Calculated properties

Task: estimate the HSE06 result for orthorhombic CZSiS.
Answer: computed widest band gap in the vicinity of the Fermi level 2.672 eV and computed E_LUMO − E_HOMO 2.672 eV
Measurements on it find a band gap of 3.25 eV (orthorhombic, wurtzite-derived).

Q: What does r2SCAN give for a (001) slab of Co1 Ni6 Pt5 in Immm (16.8 Å film)?
A: The DOS within ~0.2 eV of E_F is 1.114 states/eV per atom, the spin polarisation near the Fermi level is -64.03 % and the largest local magnetic moment (spin contribution) is 2.199 μ_B.